Si2Cl6* → 2 SiCl3* on mixed Co/Si-terminated CoSi(100) with 3.4 CO/nm² preadsorbed, surface cell area 1.17 nm² by harmonic transition-state theory on r2SCAN+rVV10//rev-vdW-DF2 (remark: the same calculation in rev-vdW-DF2 missed its lab check on clean surfaces' barriers; any barrier to entering the layer is left out; only an estimate, as no saddle converged; the slab's lower magnetic state isn't used; may be too fast, as any rise to the separated fragments isn't counted) → decadic logarithm of the reactive sticking coefficient at 300 °C in the absence of blocking by the layer -3.4
4H-SiC (P63mc), Mg on Si's site next to Si on C's site, on the quasi-cubic site of C and the quasi-cubic site of Si, net spin 1 μB at charge +3 and 2 μB at charge +2 by HSE06 (remark: it has rearranged away from the named sites; one charge is never the lowest (negative U); one vibration describes it poorly; from an extrapolated curve; such barriers missed their lab check, and real ones can be far lower) → classical hole capture barrier at charge +2 from the configuration coordinate diagram 0.76 eV
H-terminated Si(110) (apart from the reaction site), band of the bend of SiH bonded to three Si (4 modes per cell) beside the reacting site before the step SiH2Cl2(g) → SiH2Cl* + Cl* (at two bonded surface atoms (bare Si and bare Si)), cell area 1.3 nm² by r2SCAN+rVV10 → intensity-weighted mean harmonic frequency 631 cm⁻¹, ω_harm (D in place of H) 471 cm⁻¹
RhH(PF3)4 adsorbed on Rh(111) with a precoverage of 1.9 PF3 nm⁻², surface cell area 1.57 nm² by RPBE//rev-vdW-DF2 (remark: the same calculation in rev-vdW-DF2 missed its lab check on clean surfaces; it binds differently on the clean surface) → shift in adsorption energy vs. the clean surface (positive if weaker) -0.38 eV
amorphous indium gallium zinc oxide with an atomic ratio of In:Ga:Zn = 3:1:2, In atom (bonded to 6 O; to 5 O without the defect; 3.57 Å from the defect) at interstitial H (charge -1; as H on metal; nearest metals In at 1.9 Å, In at 2.0 Å, Zn at 2.3 Å, Zn at 2.8 Å and In at 3.2 Å) by r²SCAN (remark: not checked against measurements; a learned potential made the glass; usually not the lowest form at this charge; without the cell's charged background, about 0.2 eV higher per unit of positive charge; with the core hole its sign may differ) → initial-state In 1s core-level binding energy shift relative to the In average in the defect-free film 0.14 eV, initial-state In 1s core-level shift (CLS) from the same atom's binding energy in the pristine structure -0.07 eV
HfO2/SiO2 gate stack on Si(001), O atom (bonded to 2 Si at 1.64 to 1.65 Å with an angle of 144°; 3.6 Å from the defect's centre; 2.4 Å into the amorphous SiO2 from the Si/SiO2 interface at the channel's lower face) at an O vacancy (charge 0; 0.2 Å into the Si from the Si/SiO2 interface at the channel's lower face) in a stack by HSE06 (remark: one small model of the interface) → IAO atomic charge of oxygen in the electronic ground state -0.92 e
N dopant at the O site of amorphous Ga-Zn-O with cation ratio Ga:Zn = 1:2, at the oxygen site bound to gallium at 1.89 and 1.95 Å and to zinc at 2.09 and 2.15 Å prior to defect formation by HISS (remark: a learned potential made the glass; not checked against measurements, and a related check on crystals missed; one site in one model; may include the glass's own relaxation) → (+/-) transition level below the conduction band 1.36 eV, (+/-) transition level above the valence band 2.33 eV
layered hexagonal (held flat) GaN with Zn on 16.7% of the cation sites and Si on 16.7% of the cation sites, clamped to the wurtzite phase's (0001) plane at 0% biaxial strain, one quasi-random Ga32Zn8Si8N48 cell by GGA-PBEsol (remark: not checked against measurements) → film energy relative to the wurtzite-type film 528.7 meV per formula unit
Pbca ZrO2 doped with 3.12% Mg on the cation sublattice, with 1.56% charge-compensating plus 3.12% uncompensated vacancies on the O sublattice, zero stress, one Zr31MgO61 special quasirandom structure (SQS) by GGA-PBEsol (remark: not checked against measurements) → pseudocubic lattice parameter, shortest axis 5.019 Å, b_pc (a_pc ≤ b_pc ≤ c_pc) 5.062 Å, maximum pseudocubic lattice parameter 5.235 Å
H interstitial in amorphous In-Ga-Zn-O (In:Ga:Zn = 2:1:1), 171-atom model no. 1 by HISS + transition-state theory with r2SCAN prefactors (remark: a learned potential made the glass; the activation energy is too high, to judge by measurements) → log D_0 (base 10, D_0 in cm²/s) from the Arrhenius relation D = D_0 exp(-E_a/kT), q = +1, 100 to 400 °C -1.4
reaction Ir(C2H4)(Cp)* → Ir(C2H4)* + (Cp)* on Ir(111) by harmonic transition-state theory on RPBE//rev-vdW-DF2 (remark: an adsorbate's ring lies on the surface, and has nearly left its metal) → log10(k_1/s⁻¹), forward step, T = 200 °C 9.8, log10(k_1/s⁻¹), forward step, T = 300 °C 10.4, log10(k_1/s⁻¹), forward step, T = 400 °C 10.8
surface reaction MoOCl(a) → MoO(a) + Cl(a) on the Si termination of Mo3Si(110) in the presence of 14.8 preadsorbed Si atoms per nm², surface cell area 1.35 nm² by rev-vdW-DF2 (remark: this method missed its lab check on clean surfaces' barriers; the layer has a lower arrangement that the search missed; the surface itself rearranges) → ΔE_TS relative to the clean surface (gas-phase reference for both) -0.36 eV
monolayer AlGaS2Se in the α-In2Se3 structure (bottom to top: S-Al-Se-Ga-S), relative to the polar form with its fourfold metal at the bottom, AbCaB form (both metals sixfold, middle anion centred), on the polar lattice by HSE06 on r2SCAN+rVV10 geometries (remark: not checked against measurements) → relative energy with respect to the polar structure 57.93 meV per 5-atom cell
zincite (ZnO), substitutional Ag impurity at the Zn site next to a substitutional S impurity at the O site, lowest-energy structure taken separately for each charge by HSE06 (remark: not checked against measurements) → lowest principal elastic dipole moment at charge -1 and E_F = E_v (positive sign: defect expands the lattice) 14.6 eV, elastic dipole P_mid (intermediate eigenvalue, positive for outward expansion of the crystal), charge -1, E_F = VBM 16.1 eV, largest eigenvalue of the defect force-dipole tensor at charge -1, with the Fermi level at the valence band edge (positive when the defect expands the lattice) 16.8 eV
a-Ga-Zn-O (cation ratio Ga:Zn = 1:1), Ga atom (bonded to 4 O; 3.83 Å from the defect) at an O vacancy (charge 0; the missing O was bonded to 2 Ga and 2 Zn; nearest metals Ga at 1.2 Å, Ga at 1.6 Å, Zn at 2.4 Å, Zn at 2.4 Å and Zn at 3.4 Å) by r²SCAN (remark: not checked against measurements; a learned potential made the glass; with the core hole its sign may differ) → initial-state Ga 1s core-level binding energy shift relative to the Ga average in the defect-free film 0.34 eV, initial-state Ga 1s core-level shift (CLS) from the same atom's binding energy in the pristine structure -0.07 eV
baddeleyite-type HfO2, substitutional Ba impurity at the Hf site next to a substitutional S impurity at the O site, charge -1, spin 1/2, on the O site with 3 Hf at a mean 2.08 Å, about C1 symmetry, nucleus: Hf with 7 O at 2.05 to 2.24 Å and 1 S at 2.71 Å, 2.71 Å from the atom with the most spin by DD-PBE0 on HSE06 geometries (remark: this charge is never the stable one) → Voronoi atomic spin population ρ -0.006 electrons